Calculated properties

We ran r2SCAN on W_Sc at the Σ5 (210)[001] STGB in L1₂ Al3Sc (most stable solute configuration, Γ = 1/1.12 atoms/nm²) and found that its nearest Al neighbor distance of the W solute is 2.66 Å and its Voronoi volume of the W solute is 16.3 Å^3.